RbMoSbO₆ (space group Ima2); an optimally tuned hybrid (PBE-based, with a spin-orbit correction); calculated excess of the least direct gap over the band gap, by the optimally tuned hybrid: 0.03 eV
LiTaO₂ (space group P6₃/mmc); an optimally tuned hybrid (PBE-based, with a spin-orbit correction); calculated excess of the least direct gap over the band gap, by the optimally tuned hybrid: 0.00 eV
BeGeAs₂ (space group I-42d); an optimally tuned hybrid (PBE-based, with a spin-orbit correction); calculated excess of the least direct gap over the band gap, by the optimally tuned hybrid: 0.41 eV
K₂PdC₂ (space group P-3m1); an optimally tuned hybrid (PBE-based, with a spin-orbit correction); calculated excess of the least direct gap over the band gap, by the optimally tuned hybrid: 0.03 eV